Task: estimate the r2SCAN result for O at an interstitial site in amorphous In-Ga-Zn oxide (In:Ga:Zn = 1:1:2 at. ratio) (at a site where it rests at charge 0 as a peroxide ion, with O bonded to Ga at 1.97 Å, Ga at 2.05 Å, and O bonded to Ga at 1.92 Å, Zn at 1.95 Å) (remark: a learned potential made the glass; not checked against measurements, and a related check on crystals missed; the RPA puts such levels lower in energy; one site in one model; includes a lasting rearrangement of the glass).
Answer: transition level ε(0/-2) measured down from the CBM 0.65 eV